Computed values

SrVZnF6 (space group P312), neutral Cu interstitial, 27-atom cell by BLYP → net magnetic moment of the simulation cell (spin only) 8 Bohr magnetons, maximum local spin moment 2.576 Bohr magnetons
palladium nickel fluoride (PdNiF6) (space group R-3, No. 148), (10-10) slab, 4.3 Å film by HSE12 (remark: doubtful: the run may have ended in a false, metastable or unconverged electronic or spin state) → maximum local spin moment 2.370 Bohr magnetons
lanthanum oxide (LaO2) (space group C2/m, No. 12), (010) slab, 4.1 Å film by PET-OMAD-S+D3(BJ) (machine-learned potential) → surface energy 0.84 J/m²
rhodium bismuth selenide (RhBiSe) (space group P213, No. 198), substitutional Pt on the Rh site, 1 in 8 by HSE06 → computed width of the largest electronic gap close to EF 0.514 eV, computed HOMO-LUMO energy gap ΔEHL 0.000 eV
intermetallic Sc3Cu2Zn3 (space group P-62m, No. 189), substitutional Ga on the Zn site, 1 in 9 by vdW-DF-C09 (remark: doubtful: it includes the strain energy of another functional's geometry) → energy of substitution -0.67 eV
TiRh3In2 (space group Cmmm) by MACE-MPA-0 (machine-learned potential) → incompressibility 142 GPa
lanthanum copper nickel germanide (LaCuNiGe2) (space group I-4m2, No. 119) by PBEsol → formation energy -0.66 eV per atom
intermetallic TiV3 (space group Cmcm, No. 63), (001) slab, 10.5 Å film by vdW-DF-cx → workfunction 4.62 eV
intermetallic MgCu6Zn6 (space group P6/mmm, No. 191), (10-11) slab, 11.4 Å film by PBEsol (remark: doubtful) → D(E) averaged from about 0.2 eV below to about 0.2 eV above EF 0.335 states/eV per atom
Cs2PdSe2 (space group Immm) by HSEsol → computed electronic band gap 1.88 eV
intermetallic Sr2Cu (space group I4/mmm, No. 139), (101) slab, 11.0 Å film by PBEsol → workfunction 2.61 eV
copper oxide (Cu2O3) (space group Fdd2, No. 43) by r²SCAN → conduction-band effective mass 1.14 m_e
CsScGeBr6 (space group P312, No. 149), (11-20) slab, 14.0 Å film by HSE06 → conduction band minimum below the vacuum level 3.07 eV
gold germanide (Au8Ge) (space group I4/mmm, No. 139), (110) slab, 6.2 Å film by HSE03 → workfunction 5.09 eV
Cd3ZnO4 (space group Cmmm) by PBEsol → computed HOMO-LUMO energy gap ΔEHL 0.000 eV
zinc telluride (ZnTe) by PBEsol → computed width of the largest electronic gap close to EF 1.238 eV, computed HOMO-LUMO energy gap ΔEHL 1.238 eV [experimental value: band gap 2.2 eV (cubic, 298 K)]
titanium indium tin carbide (Ti4InSnC2) (space group P-6m2, No. 187), substitutional Zn on the In site, 1 in 4 by r2SCAN+SOC (remark: doubtful: it includes the strain energy of another functional's geometry) → energy of substitution 0.49 eV
iridium zinc boride (Ir2Zn2B) (space group P4/mbm, No. 127), neutral Zn vacancy, 40-atom cell, from the pure elements by r²SCAN → E_f 1.22 eV
intermetallic HfAu2Zn (space group Fm-3m, No. 225), (110) slab, 4.6 Å film by PBEsol (remark: doubtful) → D(E) averaged from about 0.2 eV below to about 0.2 eV above EF 0.644 states/eV per atom
alpha-quartz SiO2 (space group P3221, No. 154), (0001) slab, 5.5 Å film by r²SCAN → average nearest-neighbor distance 1.567 angstrom, film thickness measured between the outermost atomic centers 4.516 angstrom, shortest nearest-neighbor distance 1.514 angstrom
WMoSSe3 (space group Pmc21), sheet, 1 layer by r²SCAN → computed electronic band gap 1.79 eV
magnesium vanadium oxide (MgVO3) (space group Cmcm, No. 63), substitutional P on the Mg site, 1 in 6 by r2SCAN0 → computed width of the largest electronic gap close to EF 4.590 eV, computed HOMO-LUMO energy gap ΔEHL 4.590 eV, net magnetic moment of the simulation cell (spin only) 7 Bohr magnetons, maximum local spin moment 1.633 Bohr magnetons
intermetallic IrRhNi2 (space group I-4m2, No. 119), (100) slab, 7.2 Å film by PBEsol → D(E) averaged from about 0.2 eV below to about 0.2 eV above EF 1.641 states/eV per atom
intermetallic MnPt2Cu6 (space group C2/m, No. 12), (100) slab, 10.5 Å film by r²SCAN (remark: not the ground state) → D(E) averaged from about 0.2 eV below to about 0.2 eV above EF 0.384 states/eV per atom, near-EF spin polarization -6.91 %, maximum local spin moment 3.984 Bohr magnetons
Be2Si2AsP3 (space group Pm, No. 6) by PBEsol → volume 17.0 Å^3/atom
InAlSbAs (space group P3m1, No. 156), (11-20) slab, 17.3 Å film by HSE06 → surface energy 0.50 J/m²
calcium lanthanum zirconium oxide (CaLa2ZrO6) (space group R-3, No. 148), (10-10) slab, 6.9 Å film by HSE06 → average nearest-neighbor distance 2.112 angstrom, film thickness measured between the outermost atomic centers 5.991 angstrom, shortest nearest-neighbor distance 1.927 angstrom
A15 Mo3Ge (space group Pm-3n), Co substituting for Ge, 25% Co by HSE06 → D(E) averaged from about 0.4 eV below to about 0.4 eV above EF 0.427 states/eV per atom, near-EF spin polarization -7.15 %, net magnetic moment of the simulation cell (spin only) 2.658 Bohr magnetons, maximum local spin moment 2.361 Bohr magnetons
intermetallic Pt3NiCuAl3 (space group R3, No. 146) by HISS → D(E) averaged from about 0.4 eV below to about 0.4 eV above EF 0.326 states/eV per atom
SrCuO6I (space group P312, No. 149) by PBEsol → maximum local spin moment 0.916 Bohr magnetons
ordered WS0.5Te1.5 (space group Pmn21, No. 31) by HSE06 → computed width of the largest electronic gap close to EF 0.978 eV, computed HOMO-LUMO energy gap ΔEHL 0.978 eV
manganese iron gallium carbide (Mn2FeGaC) (space group P2/m, No. 10), substitutional Ge on the C site, 1 in 6 by PBEsol → D(E) averaged from about 0.4 eV below to about 0.4 eV above EF 0.856 states/eV per atom, near-EF spin polarization -19.30 %, net magnetic moment of the simulation cell (spin only) 28.35 Bohr magnetons, maximum local spin moment 2.515 Bohr magnetons